Simulation summary

With rev-vdW-DF2, we obtain for the (110) Ti2GeSi3 surface [Pmm2] (9.0 Å thick film) a work function of 4.18 eV.
With sX-LDA, we obtain for the (11-20) surface of MgPbSe2 (magnesium lead selenide) [R3m] (8.0 Å thick film) a calculated electronic band gap of 2.03 eV.
With r²SCAN, we obtain for the (10-11) surface of V5Co8 [R-3m] (3.9 Å film) (remark: doubtful) a work function of 4.42 eV.
Calculations on Ga5In3Se6S2 [P3m1] with r2SCAN+D3(BJ) yield an a of 3.806 Å and a cell parameter along the c axis of 32.60 Å.
Calculations on the (100) surface of Mg4NiO5 [C2/m] (4.3 Å film) with PBEsol+SOC (remark: doubtful) yield a magnetic moment of 0.10 μB per atom.
With r2SCAN+D3(BJ)-ATM, we obtain for the (111) surface of MoO2 (molybdenum oxide) [Fm-3m] (8.5 Å thick film) a γ_surf of 1.43 J/m².
With r²SCAN, we obtain for Sr substituting for Sc (site 1 of 3) in Sc3GaAl4N8 [Cm] (1 in 6) a substitution energy E_sub of 5.16 eV.
Calculations on neutral interstitial Li (Li_i) in ScBaP2O8 [P-3m1] (36 atoms/cell) with TM yield an average DOS within approximately ±0.4 eV of the Fermi level of 0.633 states/eV per atom.
Calculations on WVGeSi3 [P4mm] with MACE-MPA-0 (machine-learned potential) yield a formation energy of -0.31 eV per atom.
Calculations on HgBe3TeS3 [R3m] with r²SCAN yield a cell volume per atom of 19.0 Å³ per atom.
With r²SCAN, we obtain for a neutral B-on-Ni antisite defect (B_Ni) in NiIrY2B2N2 [P-4m2] (supercell size: 32 atoms, reference: pure elements) a defect formation energy of 2.06 eV.
With MS-PBEl, we obtain for the (100) Sn5SSe4 surface [C2/m] (12.1 Å thick film) (remark: doubtful: the cells may differ in a second way, such as a distortion that only some of them made, so their differences needn't come from the stated change) a valence band maximum below the vacuum level of 4.75 eV.
Calculations on TiNb7Al4C4 (titanium niobium aluminum carbide) [P3m1] with GGA-PBEsol yield an average DOS within approximately ±0.4 eV of the Fermi level of 0.373 states/eV per atom.
Calculations on O at the N position (O_N) in Ti2N (titanium nitride) [P-3m1] (1-in-9 replacement) with r2SCAN+D3(BJ)-ATM yield an average DOS within approximately ±0.4 eV of the Fermi level of 0.721 states/eV per atom.
Calculations on the (110) surface of LaN2 (lanthanum nitride) [Fm-3m] (4.1 Å thick film) with PET-OMAD-S (machine-learned potential) yield a γ_surf of -2.18 J/m².
Calculations on a neutral Cd-on-Zn antisite defect (Cd_Zn) (next to 1 S and 3 Se) in Zn3CdS3Se [P3m1] (supercell size: 32 atoms, reference: pure elements) with LAK (remark: doubtful: it includes the strain energy of another functional's geometry) yield a defect formation energy of 0.79 eV.